Calculated properties

Within DFT-r2SCAN, tetragonal Sn7ZnBa2 (P-4m2) is found to have a R(450 nm) of 64 %, a R(550 nm) of 61 %, a R(633 nm) of 63 % and a R(650 nm) of 63 %. Within DFT-r2SCAN, triclinic RbHSeO4 (rubidium hydrogen selenate) (P1) is found to have a stiffness coefficient c24 of -0.1 GPa, a stiffness coefficient c25 of 2.6 GPa, a stiffness coefficient c26 of 0.1 GPa, a stiffness coefficient c34 of 0.3 GPa, a stiffness coefficient c35 of -2.9 GPa and a stiffness coefficient c36 of -0.1 GPa. Within DFT-r2SCAN, YCu3Zn2 (P6/mmm) is found to have an absorption cross section per unit volume of a small sphere in water from 400 to 700 nm of 32 μm²/μm³ and an absorption cross section per unit volume of a small sphere in water from 700 to 1350 nm of 2.7 μm²/μm³. Within DFT-r2SCAN, NbV8W3 (P3m1) is found to have an absorption cross section per unit volume of a small sphere in water from 400 to 700 nm of 8.6 μm²/μm³ and an absorption cross section per unit volume of a small sphere in water from 700 to 1350 nm of 2.9 μm²/μm³. rhombohedral NpLa3Cs4S8 (R-3m) was studied in r2SCAN+rVV10, where its magnetization M equals 0.25 μB per atom. hexagonal InAgLa (P-6m2) was studied in DFT-r2SCAN, where its interband part of Im ε(ω) at a photon energy of 0.5 eV equals 22, its interband part of Im ε(ω) at a photon energy of 0.75 eV equals 25, its interband part of Im ε(ω) at a photon energy of 1 eV equals 33, its interband part of Im ε(ω) at a photon energy of 1.25 eV equals 23, its interband part of Im ε(ω) at a photon energy of 1.5 eV equals 22 and its interband part of Im ε(ω) at a photon energy of 2 eV equals 20. Within r2SCAN+U, trigonal Np2CaCs3O9 (P3m1) is found to have a formation energy per atom of -2.63 eV per atom. Within DFT-r2SCAN, orthorhombic Al4RuSc (Pmma) is found to have a hyperbolic bandwidth of 0.00 eV and an absorptive part ε2 of the interband dielectric function averaged from 800 to 2500 nm of 26.